Computed values

crystal & case & method & remark & result \\
\hline
hydroxylated anatase TiO2(001), with 4.7 terminal OH per nm² & N atom (bonded to 2 H and C, and to Ti of the surface) of intact adsorbed BuNH2, coverage 0.78 per nm² & PBEsol ΔSCF on r2SCAN+rVV10 geometries & the real surface's full reconstruction is left out; at best metastable, as a reacted form is lower & N 1s core ionization energy (relative to the vacuum level of the surface with no adsorbate, calibrated using one experimental peak) 405.28 eV \\
Mo(110) (clean surface) & N atom (bonded to 2 C and Si, and to Mo of the surface; one of 2 alike) of intact adsorbed SiH2(NEt2)2, coverage 0.65 per nm² & RPBE ΔSCF on r2SCAN+rVV10 geometries & its lab check passed, but had no case like this; at best metastable, as a reacted form is lower & EB(N 1s) (EF = 0, calibrated to one experimental line) 398.80 eV \\
AlN(10-10) fully covered with Al-NH2 and N-H groups (one NH2 per top Al, one H per top N) & surface N atom (bonded to 2 H and Al, and to Al of the adsorbate; donating 2 H bonds to N; level with the adsorbate-free surface's top heavy atom) beside the adsorbed product of the step N-AlMe2* + N2H4 → N-AlMe(NHNH2)* + CH4 (earlier: AlMe3 monomer binds at N-H and loses Me as CH4), coverage 1.08 per nm² & r2SCAN ΔSCF on r2SCAN+rVV10 geometries & its lab check passed, but had no case like this; the product may have lower forms & N 1s core ionization energy (relative to the vacuum level of the surface with no adsorbate, calibrated using one experimental peak) 402.69 eV; N 1s chemical shift referenced to the substrate's own N 1s line 1.83 eV; initial-state contribution to the N 1s core-level shift relative to the substrate peak 0.76 eV; screening component of the substrate-referenced nitrogen 1s binding-energy shift 1.07 eV \\
Ge(100)(2×1) with 0.5 ML OH and 0.5 ML H paired on each dimer, with OH confined to one side of the row & N atom (in F2N; bonded to 2 F, and to Ge of the surface) of reacted NF3 (split into F2N (on Ge) and F (on Ge)), coverage 0.78 per nm² & r2SCAN ΔSCF on r2SCAN+rVV10 geometries & other products may be lower; less sure, as electrons probably drifted into a level that the hole pulls down & N 1s core ionization energy (relative to the vacuum level of the surface with no adsorbate, calibrated using one experimental peak) 406.85 eV \\
a-Si2N2O terminated by NH2 (1.7 nm⁻²), OH (3.4 nm⁻²) and NH (3.4 nm⁻²) & surface N atom (bonded to 2 Si, and to O of the adsorbate; 2.8 Å below the adsorbate-free surface's top heavy atom) beside adsorbed atomic O, coverage 0.85 per nm² & HSE06 ΔSCF on r2SCAN+rVV10 geometries & its lab check passed, but had no case like this; one small patch, and a learned potential made the glass; the surface is metastable, as it has a lower form; a bond of the surface opens & N 1s core ionization energy (relative to the vacuum level of the surface with no adsorbate, calibrated using one experimental peak) 403.77 eV; N 1s chemical shift referenced to the substrate's own N 1s line 1.51 eV \\
GaN(0001) surface with 3/4 of the topmost Ga atoms terminated by NH2 and the remaining 1/4 by NH3 & surface N atom (bonded to 3 H and Ga; donating 2 H bonds to N, donating an H bond to O; 0.1 Å below the adsorbate-free surface's top heavy atom) beside reacted HCOOH (split into CHO2 (with no bond to the surface) and H (on N)), coverage 0.95 per nm² & PBEsol ΔSCF on r2SCAN+rVV10 geometries & its lab check passed, but had no case like this; the slab has an unscreened polarization field; the slab's own field lowers the top's lines by roughly 0.2 eV against the substrate's; other products may be lower & N 1s core ionization energy (relative to the vacuum level of the surface with no adsorbate, calibrated using one experimental peak) 403.12 eV; N 1s chemical shift referenced to the substrate's own N 1s line 1.97 eV \\
HfO2(001) (monoclinic, fluorinated, bridging F: 7.6 nm⁻²) & N atom (bonded to H and 2 C, and to Hf of the surface; donating an H bond to O) of intact adsorbed HNMe2, coverage 0.95 per nm² & HSE06 ΔSCF on r2SCAN+rVV10 geometries & its lab check passed, but had no case like this; one of several forms of this termination; the surface is metastable, as it has a lower form & N 1s core ionization energy (relative to the vacuum level of the surface with no adsorbate, calibrated using one experimental peak) 405.69 eV \\
hydroxylated monoclinic ZrO2(-111), with 4.5 bridging OH per nm² & N atom (bonded to 2 C and Zr; one of 2 alike) of intact adsorbed Zr(NEtMe)4, coverage 0.75 per nm² & r2SCAN ΔSCF on r2SCAN+rVV10 geometries & its lab check passed, but had no case like this; a bond of the surface opens & N 1s core ionization energy (relative to the vacuum level of the surface with no adsorbate, calibrated using one experimental peak) 402.15 eV \\
bare cubic TaN(100), distorted & surface N atom (bonded to 2 Ta, and to C of the adsorbate; 0.8 Å above the adsorbate-free surface's top heavy atom) beside reacted CF (split into C (on N and Ta) and F (on Ta)), coverage 0.65 per nm² & r2SCAN ΔSCF on r2SCAN+rVV10 geometries & its lab check passed, but had no case like this; the thin slab distorts; the surface is metastable, as it has a lower form; the slab is probably too thin, so it may be 0.4 eV off; other products may be lower & EB(N 1s) (EF = 0, calibrated to one experimental line) 397.33 eV; N 1s chemical shift referenced to the substrate's own N 1s line -1.09 eV; initial-state contribution to the N 1s core-level shift relative to the substrate peak -1.33 eV; screening component of the substrate-referenced nitrogen 1s binding-energy shift 0.24 eV \\
Si(100)(2×1) with 0.5 ML NH2 and 0.5 ML H paired on each dimer, with NH2 confined to one side of the row & surface N atom (bonded to 2 H and Si, and to Zr of the adsorbate; 0.1 Å below the adsorbate-free surface's top heavy atom) beside intact adsorbed Zr(NMe2)4, coverage 0.85 per nm² & PBEsol ΔSCF on r2SCAN+rVV10 geometries & its lab check passed, but had no case like this & N 1s core ionization energy (relative to the vacuum level of the surface with no adsorbate, calibrated using one experimental peak) 402.66 eV \\
bare TiN(100) & N atom (bonded to 2 H and C, and to Ti of the surface) of intact adsorbed MeNH2, coverage 0.86 per nm² & r2SCAN ΔSCF on r2SCAN+rVV10 geometries & its lab check passed, but had no case like this & EB(N 1s) (EF = 0, calibrated to one experimental line) 400.92 eV; N 1s chemical shift referenced to the substrate's own N 1s line 3.70 eV; initial-state contribution to the N 1s core-level shift relative to the substrate peak 1.88 eV; screening component of the substrate-referenced nitrogen 1s binding-energy shift 1.82 eV \\
Cu(111) (clean surface) & N atom (bonded to C and W) of intact adsorbed W(NtBu)2(NMe2)2, coverage 0.67 per nm² & r2SCAN ΔSCF on r2SCAN+rVV10 geometries & its lab check passed, but had no case like this; a charge-transfer final state, so the main line may lie higher & EB(N 1s) (EF = 0, calibrated to one experimental line) 397.31 eV \\
α-quartz SiO2(10-10) with 7.6 vicinal silanols per nm² & N atom (in C2H8N, which has no bond to the surface; bonded to 2 H and 2 C; donating 2 H bonds to O) of reacted HNMe2 (turned into C2H8N (with H from the slab, with no bond to the surface)), coverage 0.76 per nm² & HSE06 ΔSCF on r2SCAN+rVV10 geometries & its lab check passed, but had no case like this; other products may be lower & N 1s core ionization energy (relative to the vacuum level of the surface with no adsorbate, calibrated using one experimental peak) 407.16 eV \\
clean (0001) surface of β-Si3N4 & surface N atom (bonded to 2 Si, and to Ru of the adsorbate; 0.2 Å below the adsorbate-free surface's top heavy atom) beside intact adsorbed Ru(EtCp)2, coverage 0.67 per nm² & r2SCAN ΔSCF on r2SCAN+rVV10 geometries & its lab check passed, but had no case like this; the surface is metastable, as it has a lower form; partly dissociated, with a bond stretched by over 18% & N 1s core ionization energy (relative to the vacuum level of the surface with no adsorbate, calibrated using one experimental peak) 402.61 eV; N 1s chemical shift referenced to the substrate's own N 1s line -0.02 eV; initial-state contribution to the N 1s core-level shift relative to the substrate peak 0.51 eV; screening component of the substrate-referenced nitrogen 1s binding-energy shift -0.53 eV \\
Ta(110) (clean surface) & N atom (bonded to 2 H and C, and to Ta of the surface) of intact adsorbed aniline, coverage 0.81 per nm² & r2SCAN ΔSCF on r2SCAN+rVV10 geometries & its lab check passed, but had no case like this & EB(N 1s) (EF = 0, calibrated to one experimental line) 400.80 eV \\
W(110) (clean surface) & N atom (bonded to 2 C and Hf) of intact adsorbed Hf(NEtMe)4, coverage 0.67 per nm² & r2SCAN ΔSCF on r2SCAN+rVV10 geometries & its lab check passed, but had no case like this; the hole is probably overscreened in this small cell; a charge-transfer final state, so the main line may lie higher & EB(N 1s) (EF = 0, calibrated to one experimental line) 398.10 eV \\
bare Ru(0001) & N atom (bonded to 2 C and Hf) of intact adsorbed Hf(NEt2)4, coverage 0.63 per nm² & PBEsol ΔSCF on r2SCAN+rVV10 geometries & its lab check passed, but had no case like this; the hole is probably overscreened in this small cell; a charge-transfer final state, so the main line may lie higher & EB(N 1s) (EF = 0, calibrated to one experimental line) 397.93 eV \\
hydroxylated bixbyite In2O3(111), with 3.4 bridging OH per nm² & N atom (in H3N2; bonded to 2 H and N, and to In of the surface) of the adsorbed product of the step OH* + N2H4 → NHNH2* + H2O, coverage 0.56 per nm² & HSE06 ΔSCF on r2SCAN+rVV10 geometries & the product may have lower forms & N 1s core ionization energy (relative to the vacuum level of the surface with no adsorbate, calibrated using one experimental peak) 405.22 eV \\
Ti3AlC(001)/m-HfO2(001)/Ti3AlC(001) stack & added N atom (bonded to 6 Ti at 2.00 to 2.08 Å; 2.1 Å into the electrode from the electrode's outer plane) at N on C's site (2.1 Å into the electrode from the electrode's outer plane) in a stack & LAK ΔSCF on r2SCAN geometries & atoms' shifts narrowly missed their lab check; one small model of the interface; the stack's own moments are left out & N 1s core-electron binding energy (CEBE) from the Fermi level, with one-line calibration to experiment 397.16 eV \\
nitrided SiO2 on Si(001) & added N atom (bonded to 1 H at 1.02 Å and 2 Si at 1.71 to 1.73 Å; 0.8 Å into the Si from the interface) at a regular Si-Si bond with added NH (charge 0; 0.8 Å into the Si from the interface) in a stack & r2SCAN ΔSCF on HSE06 geometries & atoms' shifts narrowly missed their lab check; one small model of the interface & N 1s BE (vs. Si VBM, calibrated to one measured peak) 397.27 eV \\
Si0.5Ge0.5(100)-p(2×2) (clean, asymmetric-dimer model) & N atom (in C9H17HfN2; bonded to 2 C and Hf; one of 2 alike) of reacted HfCp(NMe2)3 (split into C9H17HfN2 (on Ge) and C2H6N (on Si)), coverage 0.82 per nm² & PBEsol ΔSCF on r2SCAN+rVV10 geometries & its lab check passed, but had no case like this; one random arrangement of the alloy; other products may be lower & N 1s core ionization energy (relative to the vacuum level of the surface with no adsorbate, calibrated using one experimental peak) 403.25 eV \\
hydroxylated wurtzite ZnO(0001), with 5.6 bridging OH per nm² & N atom (in C3H10NOSn; bonded to 2 C and Sn, and to Zn of the surface) of the adsorbed product of the step O-SnMe(NMe2)2* + H2O → O-SnMe(NMe2)(OH)* + HNMe2 (earlier: SnMe(NMe2)3 binds at O-H and loses NMe2 as HNMe2), coverage 0.92 per nm² & PBEsol ΔSCF on r2SCAN+rVV10 geometries & its lab check passed, but had no case like this; the slab has an unscreened polarization field; the slab's own field lowers the top's lines by roughly 0.2 eV against the substrate's; the product may have lower forms & N 1s core ionization energy (relative to the vacuum level of the surface with no adsorbate, calibrated using one experimental peak) 401.95 eV \\
orthorhombic Hf0.5Zr0.5O2 sandwiched between two TiN(111) electrodes with 5.6 extra O/nm² & N atom (bonded to 5 Ti at 1.98 to 2.12 Å; 2.2 Å from the defect's centre; 1.0 Å into the electrode from the electrode's outer plane that the polarization points towards) at a Ti vacancy (2.3 Å into the electrode from the electrode's outer plane that the polarization points towards) in a stack & LAK ΔSCF on r2SCAN geometries & atoms' shifts narrowly missed their lab check; one small model of the interface; the oxide has a head-to-head domain wall & N 1s core-electron binding energy (CEBE) from the Fermi level, with one-line calibration to experiment 396.96 eV; N 1s CLS vs. the average BE in the defect-free electrode interior 0.06 eV \\
clean InP(110) surface & N atom (bonded to 2 C, and to In of the surface) of intact adsorbed pyridine, coverage 0.68 per nm² & r2SCAN ΔSCF on r2SCAN+rVV10 geometries & its lab check passed, but had no case like this; less sure, as electrons probably drifted into a level that the hole pulls down & N 1s core ionization energy (relative to the vacuum level of the surface with no adsorbate, calibrated using one experimental peak) 404.68 eV \\